Calculated properties

HSE06 hybrid DFT predicts that a substitutional Fe impurity at the Al site in zinc blende AlP (F-43m, #216) (neutral, 5 unpaired electrons) has an onsite force constant Φii of the iron atom along any direction of 9.8 eV/Å².

PBEsol on r2SCAN geometries predicts that Sn migration by the vacancy mechanism in MoP (P-6m2) (on P's site, paired with a vacancy of P, rich limits set by the pure elements or spontaneous vacancies, ignoring other compounds) (remark: the same calculation in r2SCAN missed its lab check; diffusion in real samples may be far faster) has an activation energy of diffusion with equilibrium vacancies, Mo-rich of 3.77 eV and an activation energy of diffusion with equilibrium vacancies, P-rich of 5.30 eV.